Simulation summary

In the lab, unstrained CdSe (wurtzite, P63mc) shows a zone-centre TO phonon of 170 cm⁻¹ (E1). We ran r2SCAN meta-GGA on CdSe (cadmium selenide) [Fm-3m] ((110)-plane biaxial strain: +2.4%, cell clamped out of plane) (remark: without LO-TO splitting) and found that its highest zone-center phonon frequency is 74 cm-1.
We ran PET-MAD-S 1.6 (machine-learned potential) on In2PSb [R3m] (remark: without LO-TO splitting) and found that its highest zone-center phonon frequency is 318 cm-1.
We ran DFT (PBEsol) on RuBiSe [P2_1/c] (remark: without LO-TO splitting) and found that its highest zone-center phonon frequency is 281 cm-1.
When Cs4GaBr5 [I4] is calculated with HSE06 hybrid DFT (remark: without LO-TO splitting), the highest zone-center phonon frequency is 129 cm-1.